According to LAK on r²SCAN geometries, an In atom (bonded to 5 O; 3.61 Å from the defect) at an O vacancy holding one H (charge -1; as H on metal; the missing O was bonded to 1 In and 2 Ga; nearest metals Ga at 1.8 Å, In at 2.4 Å, Ga at 2.8 Å, In at 3.4 Å and Ga at 3.5 Å) in amorphous phase of In-Ga-Zn-O with 3:2:1 cation stoichiometry (remark: such values missed their lab check, which had only other elements; a learned potential made the glass; it may ionize in a larger cell; metals trap two of the electrons, and in HSE06 such forms are almost never as stable as charge +1) has a C_Q(¹¹⁵In) of 188 MHz.
At the LAK on r²SCAN geometries level, an In atom (bonded to 6 O at 2.15 to 2.33 Å) in non-crystalline In-Zn oxide of metal composition In:Zn = 5:1 (quenched, defect-free, sample ID 6) (remark: such values missed their lab check, which had only other elements; a learned potential made the glass) shows a C_Q(¹¹⁵In) of 90 MHz.
According to HSE06 on r²SCAN geometries, an In atom (bonded to 4 O; 3.84 Å from the defect) at an O vacancy with one H 2.0 Å away (charge -1; as H on metal; the missing O was bonded to 3 In and 1 Zn; the metals nearest to the vacant site are Zn at 1.5 Å, In at 2.0 Å, In at 2.3 Å, In at 2.8 Å and In at 3.0 Å) in non-crystalline In-Zn oxide of metal composition In:Zn = 1:1 (remark: such values missed their lab check, which had only other elements; a learned potential made the glass; it may ionize in a larger cell; metals trap two of the electrons, and in HSE06 such forms are almost never as stable as charge +1) has a C_Q(¹¹⁵In) of 336 MHz.
At the r²SCAN level, an In atom (bonded to 6 O; 3.73 Å from the defect) at an O vacancy (charge +2; the missing O was bonded to 3 In; nearest metals In at 1.8 Å, In at 2.1 Å, In at 2.5 Å, In at 3.3 Å and Ga at 3.3 Å) in non-crystalline In-Ga oxide of metal composition In:Ga = 2:1 (remark: such values missed their lab check, which had only other elements; a learned potential made the glass; includes a lasting rearrangement of the glass) shows a C_Q(¹¹⁵In) of -223 MHz and an EFG asymmetry parameter η of 0.60.
At the HSE06 on r²SCAN geometries level, an In atom (bonded to 4 O; to 5 O without the defect; 2.38 Å from the defect) at an O vacancy with one H 3.5 Å away (charge -1; as H on metal; the missing O was bonded to 3 In and 1 Zn; the metals nearest to the vacant site are In at 1.9 Å, In at 2.2 Å, In at 2.2 Å, In at 2.4 Å and Zn at 2.9 Å) in amorphous In-Ga-Zn oxide (In:Ga:Zn = 4:2:3) (remark: such values missed their lab check, which had only other elements; a learned potential made the glass; it may ionize in a larger cell; metals trap two of the electrons, and in HSE06 such forms are almost never as stable as charge +1) shows a C_Q(¹¹⁵In) of 177 MHz.
At the HSE06 on r²SCAN geometries level, an In atom (bonded to 5 O; 2.90 Å from the defect) at an O vacancy with one H 2.9 Å away (charge -1; as H on metal; the missing O was bonded to 1 In and 3 Zn; the metals nearest to the vacant site are Zn at 1.5 Å, Zn at 1.6 Å, Zn at 1.9 Å, In at 2.7 Å and In at 2.9 Å) in amorphous In-Zn oxide (In:Zn = 1:2) (remark: such values missed their lab check, which had only other elements; a learned potential made the glass; metals trap two of the electrons, and in HSE06 such forms are almost never as stable as charge +1) shows a C_Q(¹¹⁵In) of 190 MHz.
At the HSE06 on r²SCAN geometries level, an In atom (neighbours O at 2.07, 2.16, 2.18, 2.21 and 2.32 Å; H at 1.85 Å; nearest metal Ga at 3.02 Å; 1.85 Å from the defect) at interstitial H (charge -1; as H on metal; nearest metals In at 1.9 Å, Ga at 1.9 Å, Zn at 2.6 Å, Ga at 2.8 Å and Zn at 3.1 Å) in amorphous phase of In-Ga-Zn-O with 1:4:1 cation stoichiometry (remark: such values missed their lab check, which had only other elements; a learned potential made the glass; usually not the lowest form at this charge; includes a lasting rearrangement of the glass) shows a C_Q(¹¹⁵In) of -156 MHz and an EFG asymmetry parameter η of 0.57.
According to r²SCAN with semicore states, an In atom (bonded to 6 O at 2.07 to 2.33 Å) in non-crystalline In-Zn oxide of metal composition In:Zn = 2:1 (quenched, defect-free, sample ID 6) (remark: such values missed their lab check, which had only other elements; a learned potential made the glass) has a C_Q(¹¹⁵In) of 202 MHz.
According to LAK on r²SCAN geometries, an In atom (bonded to 5 O at 2.10 to 2.15 Å) in non-crystalline In-Ga oxide of metal composition In:Ga = 1:1 (quenched, defect-free, sample ID 6) (remark: such values missed their lab check, which had only other elements; a learned potential made the glass) has a C_Q(¹¹⁵In) of 193 MHz.
At the LAK on r²SCAN geometries level, an In atom (bonded to 6 O at 2.17 to 2.29 Å) in non-crystalline In-Zn oxide of metal composition In:Zn = 1:5 (quenched, defect-free, sample ID 4) (remark: such values missed their lab check, which had only other elements; a learned potential made the glass) shows a C_Q(¹¹⁵In) of 117 MHz.
According to LAK on r²SCAN geometries, an In atom (bonded to 5 O; to 4 O without the defect; 2.87 Å from the defect) at interstitial H (charge -1; as a hydroxyl; nearest metals In at 2.5 Å, In at 2.7 Å, In at 2.8 Å, In at 2.9 Å and In at 2.9 Å) in amorphous-phase In₂O₃ (remark: such values missed their lab check, which had only other elements; a learned potential made the glass; it may ionize in a larger cell; metals trap two of the electrons, and in HSE06 such forms are almost never as stable as charge +1; includes a lasting rearrangement of the glass) has a C_Q(¹¹⁵In) of 327 MHz.
At the LAK on r²SCAN geometries level, an In atom (bonded to 6 O at 2.15 to 2.41 Å) in amorphous phase of In-Ga-Zn-O with 3:1:1 cation stoichiometry (quenched, defect-free, sample ID 7) (remark: such values missed their lab check, which had only other elements; a learned potential made the glass) shows a C_Q(¹¹⁵In) of 188 MHz.
According to LAK on r²SCAN geometries, an In atom (bonded to 6 O at 2.06 to 2.46 Å) in amorphous phase of In-Ga-Zn-O with 10:1:1 cation stoichiometry (quenched, defect-free, sample ID 7) (remark: such values missed their lab check, which had only other elements; a learned potential made the glass) has a C_Q(¹¹⁵In) of -293 MHz.
At the LAK on r²SCAN geometries level, an In atom (bonded to 5 O; to 6 O without the defect; 3.22 Å from the defect) at interstitial H (charge +1; as a hydroxyl; nearest metals Ga at 2.4 Å, Ga at 2.5 Å, Ga at 2.9 Å, In at 3.0 Å and Ga at 3.1 Å) in non-crystalline In-Ga oxide of metal composition In:Ga = 1:5 (remark: such values missed their lab check, which had only other elements; a learned potential made the glass; includes a lasting rearrangement of the glass) shows a C_Q(¹¹⁵In) of 313 MHz.
According to LAK on r²SCAN geometries, an In atom (bonded to 5 O; 3.66 Å from the defect) at interstitial H (charge -1; as H on metal; nearest metals Zn at 1.6 Å, Zn at 1.7 Å, Ga at 2.5 Å, Zn at 2.5 Å and Ga at 3.0 Å) in amorphous phase of In-Ga-Zn-O with 2:1:3 cation stoichiometry (remark: such values missed their lab check, which had only other elements; a learned potential made the glass; usually not the lowest form at this charge) has a C_Q(¹¹⁵In) of 203 MHz.
According to LAK on r²SCAN geometries, an In atom (bonded to 5 O at 2.05 to 2.20 Å) in amorphous In-Ga-Zn oxide (In:Ga:Zn = 1:2:1) (defect-free, quenched sample 6) (remark: such values missed their lab check, which had only other elements; a learned potential made the glass) has a C_Q(¹¹⁵In) of 335 MHz.
According to r²SCAN with semicore states, an In atom (bonded to 6 O at 2.11 to 2.25 Å) in amorphous phase of In-Ga-Zn-O with 2:1:1 cation stoichiometry (quenched, defect-free, sample ID 8) (remark: such values missed their lab check, which had only other elements; a learned potential made the glass) has a C_Q(¹¹⁵In) of -100 MHz.
According to HSE06 on r²SCAN geometries, an In atom (bonded to 5 O; to 6 O without the defect; 2.15 Å from the defect) at an O vacancy (charge +2; the missing O was bonded to 4 In; nearest metals In at 2.2 Å, In at 2.4 Å, In at 2.6 Å, Ga at 2.7 Å and In at 2.8 Å) in amorphous In-Ga-Zn oxide (In:Ga:Zn = 2:3:1) (remark: such values missed their lab check, which had only other elements; a learned potential made the glass) has a C_Q(¹¹⁵In) of -339 MHz.
At the LAK on r²SCAN geometries level, an In atom (bonded to 7 O; 3.88 Å from the defect) at interstitial H (charge -1; as H on metal; nearest metals Ga at 1.6 Å, Ga at 2.9 Å, In at 2.9 Å, In at 3.0 Å and Ga at 3.2 Å) in non-crystalline In-Ga oxide of metal composition In:Ga = 3:1 (remark: such values missed their lab check, which had only other elements; a learned potential made the glass; usually not the lowest form at this charge) shows a C_Q(¹¹⁵In) of 195 MHz.
According to LAK on r²SCAN geometries, an In atom (bonded to 6 O at 2.10 to 2.25 Å) in amorphous phase of In-Ga-Zn-O with 5:1:6 cation stoichiometry (quenched, defect-free, sample ID 6) (remark: such values missed their lab check, which had only other elements; a learned potential made the glass; the sign means little, as η is near 1) has a C_Q(¹¹⁵In) of -138 MHz.
At the HSE06 on r²SCAN geometries level, an In atom (bonded to 6 O; 3.43 Å from the defect) at interstitial H (charge -1; as H on metal; nearest metals In at 1.8 Å, In at 3.1 Å, In at 3.4 Å, In at 3.5 Å and In at 3.5 Å) in amorphous phase of In-Ga-Zn-O with 4:1:1 cation stoichiometry (remark: such values missed their lab check, which had only other elements; a learned potential made the glass; usually not the lowest form at this charge) shows a C_Q(¹¹⁵In) of 201 MHz.
According to LAK on r²SCAN geometries, an In atom (bonded to 6 O; 3.48 Å from the defect) at an O vacancy with one H 3.8 Å away (charge -1; as H on metal; the missing O was bonded to 1 Ga and 2 Zn; the metals nearest to the vacant site are In at 1.6 Å, In at 1.8 Å, Zn at 1.9 Å, Zn at 3.5 Å and In at 3.6 Å) in amorphous phase of In-Ga-Zn-O with 5:1:3 cation stoichiometry (remark: such values missed their lab check, which had only other elements; a learned potential made the glass; it may ionize in a larger cell; metals trap two of the electrons, and in HSE06 such forms are almost never as stable as charge +1) has a C_Q(¹¹⁵In) of 259 MHz.
At the r²SCAN level, an In atom (with a share of the trapped electrons; neighbours O at 2.21, 2.24, 2.36 and 2.37 Å; nearest metal In at 3.07 Å; 2.1 Å from the defect) at an O vacancy holding one H (charge -1; as H on metal; the missing O was bonded to 3 In and 1 Zn; nearest metals In at 2.1 Å, Zn at 2.3 Å, In at 2.4 Å, In at 2.4 Å and In at 3.1 Å) in amorphous phase of In-Ga-Zn-O with 1:3:6 cation stoichiometry (remark: such values missed their lab check, which had only other elements; a learned potential made the glass; it may ionize in a larger cell; metals trap two of the electrons, and in HSE06 such forms are almost never as stable as charge +1) shows a C_Q(¹¹⁵In) of -193 MHz and an EFG asymmetry parameter η of 0.53.
According to HSE06 on r²SCAN geometries, an In atom (bonded to 5 O; to 6 O without the defect; 2.30 Å from the defect) at an O vacancy with one H 2.7 Å away (charge -1; as H on metal; the missing O was bonded to 1 In and 2 Ga; the metals nearest to the vacant site are Ga at 0.8 Å, In at 2.3 Å, Ga at 2.8 Å, Ga at 3.2 Å and Ga at 3.5 Å) in non-crystalline In-Ga oxide of metal composition In:Ga = 1:2 (remark: such values missed their lab check, which had only other elements; a learned potential made the glass; metals trap two of the electrons, and in HSE06 such forms are almost never as stable as charge +1; the sign means little, as η is near 1) has a C_Q(¹¹⁵In) of -164 MHz.